DFT results

Formula & Case & Functional & Remark & Initial-state contribution to the Ga 1s binding energy shift from the average over Ga atoms in the defect-free film [eV] & Ga 1s binding energy shift in the initial-state approximation, relative to the same atom without the defect [eV] \\
\hline
amorphous phase of InGaZnO$_4$ (270 K/ps quench) & Ga atom (bonded to 4 O; 2.48 Å from the defect) at an O vacancy (charge +2; the missing O was bonded to 1 In, 1 Ga and 1 Zn; nearest metals Zn at 2.0 Å, In at 2.3 Å, Ga at 2.5 Å, Zn at 3.1 Å and In at 3.3 Å) & r2SCAN & not checked against measurements; a learned potential made the glass; without the cell's charged background, about 0.2 eV higher per unit of positive charge; with the core hole its sign may differ & 0.55 & 0.69 \\